First-principles data

PBEsol gives tetragonal AsMn2Na2Sb (space group P4mm, #99) (+2.4% uniaxial deformation along [110]) (remark: doubtful: the gap is so narrow that the bands may be inverted) an electron effective mass of 2.02 mₑ. LDA gives monoclinic BiMnTe3 (space group C2/m, #12) (remark: doubtful) a density of states within about 0.2 eV of the Fermi energy of 0.267 states/eV per atom. PBEsol gives orthorhombic NbSi6Ta2 (space group C222, #21) (+2% (001) biaxial strain, out-of-plane dimension fixed) a nearest-neighbor distance averaged over all atoms of 2.580 angstrom, a shortest Nb–neighbor distance in the first coordination shell of 2.612 angstrom and a d_max from Nb to its first coordination shell of 2.871 angstrom. PBEsol predicts that antifluorite Li2S (space group Fm-3m) has a largest normal-mode wavenumber at the simulation cell's Brillouin-zone center of 506.8 cm^-1. rVV10 predicts that tetragonal CdGeSe2 (space group P4mm, #99) has a calculated bandgap energy of 0.00 eV. PBE+D3(BJ) predicts that trigonal SSe2TeTi2 (space group P3m1, #156) (at 2 gigapascals) has a volumetric strain of -4.344 %. optB88-vdW predicts that IrRhCo2 (space group Cm) (+2% uniaxial strain along [010]) has a calculated bandgap energy of 0.00 eV. LDA gives cubic Ga3N4Sb (space group P-43m, #215) a calculated bandgap energy of 0.00 eV. HSE06+D3(BJ)-ATM gives TiO2 (space group P21/c) (on the lattice of HfO2) a calculated bandgap energy of 3.91 eV. In the lab, unstrained TiO2 (phase not stated) shows a band gap of 3.2 eV (bulk). GLLB-SC predicts that monoclinic Ge3O8Si (space group P2, #3) (+0.5% biaxial strain parallel to (001)) has a calculated lowest direct bandgap of 4.716 eV. MACE-MPA-0+D3(BJ) (machine-learned potential) gives TaNb3Sb4 (space group Cm) a ΔHf of -0.13 eV per atom. PBEsol predicts that cubic LiTe4Ti2 (space group Fd-3m, #227) has a maximum spin magnetic moment on a single atom of 0.411 Bohr magnetons. LDA predicts that orthorhombic copper gallium selenide (CuGaSe2) (space group Pmn2_1, #31) has a density of states within about 0.2 eV of the Fermi energy of 0.048 states/eV per atom. PBE gives orthorhombic I4SbTl (space group Cmmm, #65) an electron effective mass of 0.27 mₑ. HSE06 gives Pb2ZrHfO6 (space group P4mm) a calculated lowest direct bandgap of 3.718 eV. HSE06 predicts that a two-dimensional crystal of PtS4Sn (uniaxial strain of +3% parallel to the shortest primitive vector, no Poisson relaxation) has a calculated lowest direct bandgap of 2.598 eV.